With MACE-MPA-0 (machine-learned potential), we obtain for ordered Ga₀.₅Al₀.₅Sb₀.₂₅P₀.₂₅As₀.₅ (Aem2) (biaxially strained by -4.5% in the (010) plane) a ΔE vs. the undeformed cell of 43.45 meV atom⁻¹ and a mean biaxial stress (tension positive) of -6.477 GPa.